compound	space group	case	theory	result
Al1 Ca2 Ga3 Zn4	P-4m2, #115	Li substitutional on Zn (site 2 of 3), site fraction 1/16	DFT (PBEsol)	cell length a 4.086 Å; cell length c 11.06 Å; average nearest-neighbor distance at the 4-coordinate dopant site 2.559 Å; ΔV_atom/V_atom 0.407 %
Co2 Cu1 Ru1	R3m, #160	Mn substitutional on Co (site 4 of 4), 6.25% Mn doping	r2SCAN meta-GGA	cell length a 2.578 Å; cell length c 50.23 Å; average nearest-neighbor distance at the 12-coordinate dopant site 2.601 Å; ΔV_atom/V_atom 0.616 %
Br2 Cl4 Cs2 Sn1	I4/mmm, #139	Te substitutional on Br, site fraction 1/8	r2SCAN meta-GGA	cell length a 7.704 Å; cell length c 10.32 Å; average distance from the impurity site to its closest neighbour 2.789 Å; ΔV_atom/V_atom 1.158 %
C2 N4 Si1	Pn-3m, #224	-	r2SCAN meta-GGA	cell length a 6.641 Å